First-principles data

CdLa₂Se₄ (I4̄2d, no. 122) by HSE06 -> calculated band gap 1.97 eV
Na5AuSb2 (R-3m) by HSE06 -> calculated band gap 0.71 eV
Li₂MgO₄Ti (P2/c, no. 13) by HSE06 -> calculated band gap 4.99 eV
SrSO₄·2H₂O (C2/c, no. 15) by G0W0 with spin-orbit coupling -> calculated band gap 9.43 eV
BiIMnS₂ (R3m, no. 160) by r2SCAN+rVV10 -> calculated band gap 1.29 eV
AlLi₂O₄Sc (P2/m, no. 10) by r²SCAN -> calculated band gap 4.88 eV
BaTiO3 (P63/mmc) by HSE06 -> calculated band gap 3.30 eV [experimental value: BaTiO3 (tetragonal, P4mm): band gap 3.3 eV]
Mg2HgF6 (Pbcn) by r²SCAN -> calculated band gap 3.31 eV
AgBa₃NaTe₃ (Pm3̄m, no. 221) by HSE06 -> calculated band gap 1.56 eV
Li4AlTaN4 (P2/m) by HSE06 -> calculated band gap 2.32 eV
BaO₄Tm₂ (P2₁/m, no. 11) by PBE (remark: 4f levels left out) -> calculated band gap 3.56 eV
Br₄S₉V₄ (P4/nmm, no. 129) by r2SCAN+rVV10 -> calculated band gap 0.93 eV
CsInSn2Se6 (P1) by HSE06 -> calculated band gap 2.24 eV [experimental value: CsInSn2Se6 (trigonal): band gap 1.78 eV]
Mn₂O₅P (C2/c, no. 15) by r2SCAN+U -> calculated band gap 1.02 eV
strontium pyrosulfate (SrS₂O₇) (Pmn2₁, no. 31) by HSE06 -> calculated band gap 7.24 eV
orthorhombic barium diiodide (Pnma, no. 62) by DD-r2SCANH with spin-orbit coupling -> calculated band gap 4.76 eV